{"formula": "cubic diamond (carbon)", "case": "Si interstitial, charge -1, 1 unpaired electron", "xc": "r²SCAN", "distance from Si to C (the nearest C) [Å]": 1.64, "stretching force constant between Si and C (the nearest C) [eV/Å²]": 37.2, "distance from Si to C (the 2nd to 4th nearest C) [Å]": 1.74, "stretching force constant between Si and C (the 2nd to 4th nearest C) [eV/Å²]": 26.3, "distance from Si to C (the 5th nearest C) [Å]": 1.77, "stretching force constant between Si and C (the 5th nearest C) [eV/Å²]": 17.4}
{"formula": "3C-silicon carbide", "sg": "F-43m", "xc": "r²SCAN", "distance from Si to C (the 4 nearest C) [Å]": 1.89, "stretching force constant between Si and C (the 4 nearest C) [eV/Å²]": 10.0}